PdSnAs (P21/c)
functional: DFT (r2SCAN)
D_calc: 8.10 g/cm3
E_compound − E_competing phases: 11 meV/atom
atomisation energy per atom: 3.74 eV per atom
N(EF): 0.17 per eV per atom

IrO2 (P42/mnm), (110) surface
functional: DFT (r2SCAN)
work function Φ: 6.02 eV

MnFeCo2 (P4/mmm), (1 1 0) surface
functional: DFT (r2SCAN)
surface energy σ: 2.55 J m⁻²

SrGeSe2 (Pmc2_1)
functional: DFT (r2SCAN)
largest principal value of the r2SCAN BTE lattice thermal conductivity tensor at 300 K: 2.52 W/m·K

Li2PdAl (F-43m), wavelength: 633, thickness: 10
functional: r2SCAN, for the best-conducting or the mean polarisation
remark: above a zero of ε1 at 4.18 eV that is too damped to count
first plasmon energy Ep (best-conducting or mean polarisation): 7.42 eV

K2As2P (Fmmm)
functional: r2SCAN+rVV10
D_calc: 2.88 g/cm3
E_compound − E_competing phases: 19 meV/atom
atomisation energy per atom: 2.82 eV per atom

CaCrTeO6 (P-31c)
functional: hybrid DFT (HSE06)
computed smallest direct band-gap energy Eg,dir: 2.84 eV
computed band gap including spin-orbit coupling: 2.78 eV

ordered CdSe0.5S0.5 (P3m1)
functional: DD-r2SCANH with spin-orbit coupling
smallest vertical gap relative to the band gap Eg, both from DD-r2SCANH: 0.00 eV

Hf3SiC2 (P63/mmc), (20-21) surface
functional: r2SCAN+rVV10
surface energy σ: 2.50 J m⁻²

Mg3Rh4Sb (R-3m)
functional: G0W0@r2SCAN
excited-electron lifetime at 2 eV from one-shot GW: 8.1 fs
single-shot GW inelastic MFP of excited electrons at 2 eV: 7.0 nm
single-shot GW inelastic MFP of excited electrons at 5 eV: 1.3 nm
inelastic lifetime τ of 2 eV holes in the G0W0 approximation: 6.8 fs
G0W0 hole inelastic mean free path at 2 eV: 1.3 nm

Hf3ZrO (C2/c)
functional: DFT (r2SCAN)
bulk modulus: 140 GPa

CrSnSbO6 (P4_2nm)
functional: r2SCAN+U
formation energy: -1.99 eV per atom

TlCuPSe3 (P2_1/c)
functional: Boltzmann equation in r2SCAN+rVV10
average relative linewidth ⟨Γ/ω⟩ at 300 K from the r2SCAN phonon Boltzmann equation: 10.38 %

HgZn2Se3 (Imm2)
functional: r2SCAN+rVV10
elastic shear modulus: 23 GPa
elastic modulus (E): 61 GPa

Rh2IrTe6 (C2/m)
functional: r2SCAN, from the optical spectrum
free-carrier plasma energy: 2.06 eV

Ba3Bi2TeO9 (P-3c1)
functional: r2SCAN+rVV10
magnetization M: 0.00 μB/atom